Simulation summary

We ran RPBE on boundary diffusion of Co in hcp Ru along the (11-21)[1-100] symmetric tilt boundary (remark: the same calculation in r2SCAN missed its lab check) and found that its migration energy of the Co–vacancy pair on Ru sites along [1-100] is 1.38 eV and its migration energy of the Co–vacancy pair on Ru sites along [11-2-6] is 1.38 eV.